rock salt HfN (Fm-3m, No. 225), copper substituting for hafnium, 1 in 27
functional: DFT-HSE06
remark: doubtful
near-Fermi-level density of states (DOS, window half-width ≈ 0.4 eV): 0.214 states/eV per atom

AgGaTe2(11-20) surface (R3m, No. 160), 6.7 Å film
functional: HISS+SOC
remark: doubtful: it includes the strain energy of another functional's geometry
surface energy per unit area: 0.2 J m-2

AgAlSiTe4 (I-4), neutral Te interstitial, 35-atom cell
functional: DFT-r2SCAN
calculated largest gap near EF: 1.101 eV
calculated gap between the highest occupied and lowest unoccupied levels: 1.101 eV

As2Fe4Sc(100) surface (P42/mnm, No. 136), 10.4 Å film
functional: DFT-HSE06
remark: doubtful
vacuum work function: 4.7 eV

CN2Zr6(10-10) surface (P-31m, No. 162), 9.8 Å film
functional: DFT-r2SCAN
vacuum work function: 3.1 eV

PPt2Se15Sn4Ta2 (Pm, No. 6), middle pair
functional: r2SCAN+rVV10
shortest P–P distance: 3.725 angstrom

BaPdNiZn (R3m), (11-20) surface, 6.5 Å film
functional: N12
remark: doubtful: it includes the strain energy of another functional's geometry
surface energy per unit area: 0.9 J m-2

AgCl6Rb2Rh(10-10) surface (P-3m1, No. 164), 12.0 Å film
functional: r2SCAN+D3(BJ)-ATM
calculated electronic band gap: 1.6 eV